compound  symmetry  method  maximum thickness-shear electromechanical coupling coefficient k² [%]  maximum e_31,f of a clamped film [C/m²]  maximum harvesting FOM (e_31,f)²/(ε_0ε_r) [GPa]
Ca2TaN3  Cmc21  r2SCAN meta-GGA  28.2  1.91  25.2
CrSnMoO6  P4_2nm  r²SCAN+U and HSE06  0.2  0.29  0.48
B3 aluminum arsenide  -  r2SCAN meta-GGA  0.1  0.07  0.1
Gd3WO6(BO3)  P6_3  r²SCAN and HSE06  4.2  0.60  2.6
Zr2TiPd4Sb4  I-42m  r2SCAN meta-GGA  0.0  0.02  0
Zn2SnGeP4  I-4  r2SCAN meta-GGA  0.0  0.06  0
Zr2Ni2GaBi  I-42d  r2SCAN meta-GGA  0.1  0.10  0.04
Cu2CdSiTe2S2  C2  r2SCAN meta-GGA  0.6  0.19  0.37
Ga2TiO5  P21  r2SCAN meta-GGA  0.8  0.72  2.6
BaB4S7  Pmn2_1  r2SCAN meta-GGA  0.5  0.20  0.45
ZnBeS2  P-4m2  r2SCAN meta-GGA  0.0  0.03  0.02
MgTi2O5  P21  r2SCAN meta-GGA  0.4  0.21  0.2
Ba5Ir2O10  C2221  PBEsol+U  0.1  0.11  0.05
Nb2Rh2GaSb  I-42d  r2SCAN meta-GGA  1.0  0.53  1.0
LaSi3N5  P2_12_12_1  r2SCAN meta-GGA  1.4  0.50  1.8
ZnBeO2  I-42d  r2SCAN meta-GGA  3.6  0.69  5.8
Lu7YO12  I2_12_12_1  r2SCAN meta-GGA  0.0  0.03  0.01
FeSi4As4  P1  r2SCAN meta-GGA  0.3  0.25  0.33
GaPSeS3  P1  r2SCAN meta-GGA  0.8  0.16  0.32
Sb2TeSe2  R3m  r²SCAN+rVV10 and r²SCAN  3.1  1.95  2.3
La3InO6  Cmc2_1  r2SCAN meta-GGA  2.3  0.45  1.3
InSnO2F  P4mm  r²SCAN+rVV10 and r²SCAN  14.2  1.15  16.6
KSrAsO4·8H2O  I4_1md  r2SCAN meta-GGA  0.0  0.02  0.01
MgHg2Te3  Cmc2_1  r²SCAN+rVV10 and r²SCAN  1.0  0.18  0.26
Zn3Te2Se  Cc  r²SCAN+rVV10 and r²SCAN  0.0  0.04  0
Er2Cu2O5  Pna2_1  r²SCAN and HSE06  0.0  0.12  0.13
BaAl2Te4  I422  r²SCAN+rVV10 and r²SCAN  0.1  0.09  0.1
Ag2HgGeTe3S  Cm  r²SCAN+rVV10 and r²SCAN  17.4  0.84  4.8
LiBa4CuO4(CO3)2  I-42m  r2SCAN meta-GGA  3.1  0.52  1.6
cesium molybdenyl iodate  Pna2_1  r2SCAN meta-GGA  19.8  0.52  1.1
KSb4F13  I-4  r2SCAN meta-GGA  7.5  0.51  1.9
SrCaMgSi2O7  P2_1  r2SCAN meta-GGA  1.9  0.37  1.5